First-principles data

crystal & symmetry & system & functional & remark & result \\
\hline
Si & - & hydrogen interstitial defect paired with gold on a lattice site, net spin 1 μB at charge +1 and 2 μB at charge 0 & HISS & the spin is unsure; this method missed its lab check & transition level ε(+/0) measured from the VBM 0.30 eV; donor ionization energy (+/0) 1.12 eV \\
MgO & - & rhodium substitutional on magnesium & DD-RSH-CAM & less sure for a partly filled d or f shell; the host's gap may be too wide & transition level ε(2+/+) measured from the VBM 1.71 eV; transition level ε(2+/+) measured down from the CBM 6.82 eV; transition level ε(+/0) measured from the VBM 4.80 eV; donor ionization energy (+/0) 3.72 eV; acceptor ionization energy (0/−) 5.57 eV; transition level ε(0/−) measured down from the CBM 2.96 eV \\
ordered Ge$_{0.25}$Si$_{0.75}$ & P$\bar{4}$m2 & fluorine substitutional on germanium, an ordered alloy & G₀W₀@r2SCAN + r2SCAN relaxation energies & not converged with the cell's size; not checked against measurements & transition level ε(+/0) measured from the VBM 0.39 eV \\
Pd adatom on free-standing penta-PdSe$_{2}$ monolayer & - & - & HSE & such values missed their lab check & transition level ε(+/0) measured from the VBM 0.22 eV; donor ionization energy (+/0) 2.00 eV; vacuum-referenced (+1/0) charge transition level -5.76 eV; acceptor ionization energy (0/−) 1.86 eV; transition level ε(0/−) measured down from the CBM 0.36 eV; vacuum-referenced (0/-1) charge transition level -4.12 eV \\
ZrO2 & P42/nmc & S on O's site & DD-RSH-CAM & - & transition level ε(2+/0) measured from the VBM 3.21 eV; transition level ε(2+/0) measured down from the CBM 3.45 eV \\
Fe adatom on free-standing monolayer black phosphorus & - & - & dielectric-dependent range-separated hybrid r2SCAN & depends on the cell's size; the same atoms are lower as another defect; such values missed their lab check & acceptor ionization energy (0/−) 1.90 eV; transition level ε(0/−) measured down from the CBM 0.25 eV; vacuum-referenced (0/-1) charge transition level -3.86 eV \\
α-Sb$_{2}$Te$_{3}$ & - & arsenic interstitial defect & HSE06 + a hydrogenic model with r2SCAN's band mass & an unsure finite-size correction; a lower state may be missing; spin-orbit coupling matters here, and is left out; this method missed its lab check & acceptor ionization energy (0/−) 0.00 eV; transition level ε(0/−) measured down from the CBM 0.43 eV \\
C & Fd-3m & Co on C's site, in its lowest form at each charge & DD-r2SCAN & - & acceptor ionization energy (0/−) 3.42 eV; pressure coefficient of the (0/-1) transition level relative to the valence band maximum 6 meV/GPa; linear pressure coefficient of E$_{CBM}$ − ε(0/-1) 0 meV/GPa \\
Ta on Mo's site beside O on S's site in free-standing monolayer 2H-MoS2 & - & - & r2SCAN+rVV10 & such values missed their lab check & transition level ε(+/0) measured from the VBM -0.22 eV; donor ionization energy (+/0) 1.99 eV; vacuum-referenced (+1/0) charge transition level -6.38 eV; acceptor ionization energy (0/−) 0.65 eV; transition level ε(0/−) measured down from the CBM 1.12 eV; vacuum-referenced (0/-1) charge transition level -5.51 eV \\
4H-SiC & P63mc & interstitial Au, net spin 0 μB at charge +1 and 1 μB at charge 0, in a metastable form at charge +1 & DD-r2SCAN & one charge is never the lowest (negative U) & transition level ε(+/0) measured from the VBM 2.05 eV; donor ionization energy (+/0) 1.45 eV \\
cuprite (Cu$_{2}$O) & - & silicon interstitial defect & HSE & a lower state may be missing; spin-orbit coupling matters here, and is left out; this method missed its lab check & transition level ε(+/0) measured from the VBM 0.65 eV; donor ionization energy (+/0) 1.39 eV; acceptor ionization energy (0/−) 1.49 eV; transition level ε(0/−) measured down from the CBM 0.54 eV \\
AsGa & - & hydrogen substitutional on arsenic & HSE & spin-orbit coupling matters here, and is left out; a charge may not be stable & transition level ε(0/2−) measured from the VBM 1.08 eV; transition level ε(0/2−) measured down from the CBM 0.27 eV \\
Pb2ZrTiO6 & R3m & interstitial Ta & HSE & a lower state may be missing; the guest may have taken a host atom's site; spin-orbit coupling matters here, and is left out; less sure for a partly filled d or f shell; an unsure finite-size correction; the host's gap is unsure; this method missed its lab check & transition level ε(5+/4+) measured from the VBM 2.39 eV; transition level ε(5+/4+) measured down from the CBM 1.54 eV \\
In3AlAs4 & P-43m & interstitial Ta, an ordered alloy & r2SCAN+rVV10 with HSE06 band edges & a lower state may be missing; spin-orbit coupling matters here, and is left out; less sure for a partly filled d or f shell; an unsure finite-size correction; a charge may not be stable & transition level ε(4+/3+) measured from the VBM 0.34 eV; transition level ε(4+/3+) measured down from the CBM 0.69 eV \\
2H-S$_{2}$W & - & arsenic interstitial defect & HSE & a lower state may be missing; this method missed its lab check & transition level ε(+/−) measured from the VBM 0.44 eV; transition level ε(+/−) measured down from the CBM 1.15 eV \\
N_S in free-standing monolayer 1T-ZrS$_{2}$ & - & - & dielectric-dependent range-separated hybrid r2SCAN & depends on the cell's size; one charge is never the lowest in HSE06 (negative U); such values missed their lab check & transition level ε(+/0) measured from the VBM 0.72 eV; donor ionization energy (+/0) 2.14 eV; vacuum-referenced (+1/0) charge transition level -6.79 eV \\